Computed values

amorphous Ga-Zn oxide (Ga:Zn = 5:1), O atom (bonded to 3 Ga at 1.86 to 1.90 Å), defect-free, quenched sample 6 by r2SCAN (remark: such values missed their lab check; a learned potential made the glass) => nuclear quadrupole coupling constant C_Q of ¹⁷O 5.72 MHz, EFG asymmetry parameter η 0.39
amorphous 1:4:1 indium-gallium-zinc oxide, O atom (bonded to 1 In and 2 Ga; 3.21 Å from the defect) at interstitial H (charge -1; as a hydroxyl; nearest metals Ga at 2.4 Å, Zn at 2.5 Å, Ga at 2.8 Å, In at 2.8 Å and Zn at 3.0 Å) by LAK on r2SCAN geometries (remark: such values missed their lab check; a learned potential made the glass; metals trap two of the electrons, and in HSE06 such forms are almost never as stable as charge +1) => nuclear quadrupole coupling constant C_Q of ¹⁷O 4.83 MHz
amorphous In-Ga mixed oxide with a molar In-to-Ga ratio of 2:1, O atom (bonded to 4 In; 3.75 Å from the defect) at two interstitial H from a split H2 (charge 0; as one H on metal and a hydroxyl; the metals nearest to either H are In at 1.7 Å, Ga at 2.5 Å, In at 2.7 Å, In at 2.8 Å and In at 3.0 Å) by LAK on r2SCAN geometries (remark: such values missed their lab check; a learned potential made the glass) => nuclear quadrupole coupling constant C_Q of ¹⁷O -2.70 MHz
amorphous 1:2:1 indium-gallium-zinc oxide, O atom (bonded to 1 In, 2 Ga and 1 Zn at 1.91 to 2.44 Å), quenched structure 6, no defects by HSE06 on r2SCAN geometries (remark: such values missed their lab check; a learned potential made the glass) => nuclear quadrupole coupling constant C_Q of ¹⁷O -3.76 MHz
amorphous 10:1:1 indium-gallium-zinc oxide, O atom (bonded to 2 In and 1 Ga; 3.21 Å from the defect) at an O vacancy with one H 2.3 Å away (charge -1; as H on metal; the missing O was bonded to 3 In; the metals nearest to the vacant site are In at 1.5 Å, In at 1.9 Å, In at 2.3 Å, In at 3.1 Å and In at 3.5 Å) by HSE06 on r2SCAN geometries (remark: such values missed their lab check; a learned potential made the glass; it may ionize in a larger cell; metals trap two of the electrons, and in HSE06 such forms are almost never as stable as charge +1) => nuclear quadrupole coupling constant C_Q of ¹⁷O 4.84 MHz
amorphous In-Ga-Zn oxide (In:Ga:Zn = 2:1:3), O atom (bonded to 2 In, 1 Ga and 1 Zn; 3.82 Å from the defect) at an O vacancy holding one H (charge -1; as H on metal; the missing O was bonded to 3 In; nearest metals In at 2.1 Å, In at 2.6 Å, In at 2.6 Å, Ga at 2.6 Å and Ga at 3.1 Å) by LAK on r2SCAN geometries (remark: such values missed their lab check; a learned potential made the glass; the structure isn't a minimum in HSE06; it may ionize in a larger cell; metals trap two of the electrons, and in HSE06 such forms are almost never as stable as charge +1) => nuclear quadrupole coupling constant C_Q of ¹⁷O 1.79 MHz
amorphous In-Zn mixed oxide with a molar In-to-Zn ratio of 1:5, O atom (bonded to 4 Zn; 3.68 Å from the defect) at interstitial H (charge +1; as a hydroxyl; nearest metals In at 2.5 Å, Zn at 2.5 Å, Zn at 2.6 Å, Zn at 2.8 Å and Zn at 2.8 Å) by HSE06 on r2SCAN geometries (remark: such values missed their lab check; a learned potential made the glass; includes a lasting rearrangement of the glass) => nuclear quadrupole coupling constant C_Q of ¹⁷O 3.45 MHz
amorphous 4:1:1 indium-gallium-zinc oxide, O atom (bonded to 2 In and 1 Ga; 3.94 Å from the defect) at an O vacancy (charge +2; the missing O was bonded to 4 In; nearest metals In at 2.2 Å, In at 2.4 Å, In at 2.5 Å, In at 2.7 Å and In at 3.6 Å) by LAK on r2SCAN geometries (remark: such values missed their lab check; a learned potential made the glass) => nuclear quadrupole coupling constant C_Q of ¹⁷O 5.36 MHz
amorphous 2:3:1 indium-gallium-zinc oxide, O atom (bonded to 2 Ga and 1 Zn; 3.69 Å from the defect) at an O vacancy holding one H (charge -1; as H on metal; the missing O was bonded to 1 In, 2 Ga and 1 Zn; nearest metals Ga at 1.6 Å, Ga at 1.8 Å, Zn at 2.5 Å, In at 2.8 Å and Ga at 3.3 Å) by LAK on r2SCAN geometries (remark: such values missed their lab check; a learned potential made the glass; metals trap two of the electrons, and in HSE06 such forms are almost never as stable as charge +1; the sign means little, as η is near 1) => nuclear quadrupole coupling constant C_Q of ¹⁷O -4.85 MHz
amorphous In-Ga-Zn oxide (In:Ga:Zn = 1:1:4), O atom (bonded to 1 In and 3 Zn at 1.94 to 2.16 Å), defect-free, quenched sample 5 by r2SCAN (remark: such values missed their lab check; a learned potential made the glass) => nuclear quadrupole coupling constant C_Q of ¹⁷O 1.42 MHz, EFG asymmetry parameter η 0.84
amorphous In-Zn mixed oxide with a molar In-to-Zn ratio of 1:2, O atom (bonded to 1 In and 2 Zn; to 1 In and 3 Zn without the defect; 3.88 Å from the defect) at interstitial H (charge +1; as a hydroxyl; nearest metals Zn at 2.4 Å, Zn at 2.5 Å, Zn at 2.5 Å, In at 2.6 Å and Zn at 2.6 Å) by LAK on r2SCAN geometries (remark: such values missed their lab check; a learned potential made the glass) => nuclear quadrupole coupling constant C_Q of ¹⁷O 3.60 MHz
amorphous In-Ga mixed oxide with a molar In-to-Ga ratio of 1:5, O atom (bonded to 3 Ga; 3.17 Å from the defect) at an O vacancy (charge +2; the missing O was bonded to 1 In and 2 Ga; nearest metals In at 2.3 Å, Ga at 2.5 Å, Ga at 2.9 Å, Ga at 3.1 Å and Ga at 3.3 Å) by LAK on r2SCAN geometries (remark: such values missed their lab check; a learned potential made the glass; includes a lasting rearrangement of the glass) => nuclear quadrupole coupling constant C_Q of ¹⁷O 4.31 MHz
amorphous Ga-Zn oxide (Ga:Zn = 1:1), O atom (bonded to 1 Ga and 2 Zn; 3.25 Å from the defect) at interstitial H (charge -1; as a hydroxyl; nearest metals Zn at 2.2 Å, Zn at 2.3 Å, Zn at 2.4 Å, Zn at 2.5 Å and Zn at 2.8 Å) by r2SCAN (remark: such values missed their lab check; a learned potential made the glass; metals trap two of the electrons; includes a lasting rearrangement of the glass) => nuclear quadrupole coupling constant C_Q of ¹⁷O 3.93 MHz, EFG asymmetry parameter η 0.19
amorphous In-Zn mixed oxide with a molar In-to-Zn ratio of 2:1, O atom (bonded to 2 In and 1 Zn; 3.71 Å from the defect) at an O vacancy (charge 0; the missing O was bonded to 1 In and 3 Zn; nearest metals Zn at 1.9 Å, In at 2.2 Å, Zn at 2.3 Å, Zn at 2.3 Å and In at 3.3 Å) by LAK on r2SCAN geometries (remark: such values missed their lab check; a learned potential made the glass; includes a lasting rearrangement of the glass) => nuclear quadrupole coupling constant C_Q of ¹⁷O 4.07 MHz
amorphous Ga-Zn oxide (Ga:Zn = 1:5), O atom (bonded to 1 Ga and 3 Zn; 3.03 Å from the defect) at interstitial H (charge +1; as a hydroxyl; nearest metals Zn at 2.4 Å, Zn at 2.4 Å, Zn at 2.5 Å, Zn at 2.5 Å and Zn at 2.7 Å) by HSE06 on r2SCAN geometries (remark: such values missed their lab check; a learned potential made the glass; the sign means little, as η is near 1) => nuclear quadrupole coupling constant C_Q of ¹⁷O 1.20 MHz
amorphous Ga-Zn mixed oxide with a molar Ga-to-Zn ratio of 1:2, O atom (bonded to 1 Ga and 3 Zn; 3.00 Å from the defect) at interstitial H (charge -1; as a hydroxyl; nearest metals Zn at 2.4 Å, Zn at 2.4 Å, Ga at 2.5 Å, Zn at 2.9 Å and Zn at 3.1 Å) by r2SCAN (remark: such values missed their lab check; a learned potential made the glass; metals trap two of the electrons, and in HSE06 such forms are almost never as stable as charge +1; includes a lasting rearrangement of the glass) => nuclear quadrupole coupling constant C_Q of ¹⁷O 3.34 MHz, EFG asymmetry parameter η 0.78
amorphous In-Zn mixed oxide with a molar In-to-Zn ratio of 5:1, O atom (bonded to 3 In; to 4 In without the defect; 2.90 Å from the defect) at an O vacancy (charge +2; the missing O was bonded to 2 In and 1 Zn; nearest metals Zn at 2.1 Å, In at 2.5 Å, In at 2.5 Å, Zn at 2.6 Å and In at 3.4 Å) by HSE06 on r2SCAN geometries (remark: such values missed their lab check; a learned potential made the glass) => nuclear quadrupole coupling constant C_Q of ¹⁷O 3.87 MHz
amorphous Ga₂O₃, O atom (bonded to 3 Ga; 2.89 Å from the defect) at an O vacancy holding one H (charge +1; as H on metal; the missing O was bonded to 3 Ga; nearest metals Ga at 1.9 Å, Ga at 2.2 Å, Ga at 2.2 Å, Ga at 3.2 Å and Ga at 3.4 Å) by LAK on r2SCAN geometries (remark: such values missed their lab check; a learned potential made the glass) => nuclear quadrupole coupling constant C_Q of ¹⁷O 5.33 MHz
amorphous 1:3:2 indium-gallium-zinc oxide, O atom (bonded to 1 In, 1 Ga and 2 Zn at 1.89 to 2.26 Å), quenched structure 8, no defects by r2SCAN (remark: such values missed their lab check; a learned potential made the glass) => nuclear quadrupole coupling constant C_Q of ¹⁷O 3.31 MHz, EFG asymmetry parameter η 0.75
amorphous In-Ga mixed oxide with a molar In-to-Ga ratio of 1:2, O atom (bonded to 1 In and 2 Ga; 3.06 Å from the defect) at interstitial H (charge +1; as a hydroxyl; nearest metals Ga at 2.4 Å, Ga at 2.5 Å, In at 2.6 Å, Ga at 2.9 Å and In at 3.3 Å) by LAK on r2SCAN geometries (remark: such values missed their lab check; a learned potential made the glass; includes a lasting rearrangement of the glass) => nuclear quadrupole coupling constant C_Q of ¹⁷O 3.94 MHz
amorphous In-Ga mixed oxide with a molar In-to-Ga ratio of 1:1, O atom (bonded to 2 In and 1 Ga; 3.36 Å from the defect) at an O vacancy (charge 0; the missing O was bonded to 3 In and 1 Ga; nearest metals In at 1.6 Å, In at 2.0 Å, Ga at 2.4 Å, In at 2.4 Å and In at 3.7 Å) by HSE06 on r2SCAN geometries (remark: such values missed their lab check; a learned potential made the glass) => nuclear quadrupole coupling constant C_Q of ¹⁷O 5.18 MHz
amorphous 2:1:2 indium-gallium-zinc oxide, O atom (bonded to 1 In, 1 Ga and 2 Zn at 1.86 to 2.25 Å), quenched structure 7, no defects by r2SCAN (remark: such values missed their lab check; a learned potential made the glass) => nuclear quadrupole coupling constant C_Q of ¹⁷O 1.65 MHz, EFG asymmetry parameter η 0.51
amorphous In-Ga mixed oxide with a molar In-to-Ga ratio of 3:1, O atom (bonded to 2 In and 1 Ga; to 1 In and 2 Ga without the defect; 2.55 Å from the defect) at interstitial H (charge +1; as a hydroxyl; nearest metals Ga at 2.5 Å, In at 2.5 Å, Ga at 2.7 Å, In at 2.7 Å and Ga at 3.0 Å) by HSE06 on r2SCAN geometries (remark: such values missed their lab check; a learned potential made the glass; includes a lasting rearrangement of the glass) => nuclear quadrupole coupling constant C_Q of ¹⁷O 5.49 MHz
amorphous In₂O₃, O atom (bonded to 3 In; 2.79 Å from the defect) at interstitial H (charge +1; as a hydroxyl; nearest metals In at 2.7 Å, In at 2.7 Å, In at 2.7 Å, In at 3.2 Å and In at 3.8 Å) by LAK on r2SCAN geometries (remark: such values missed their lab check; a learned potential made the glass; the structure isn't a minimum in HSE06) => nuclear quadrupole coupling constant C_Q of ¹⁷O 4.73 MHz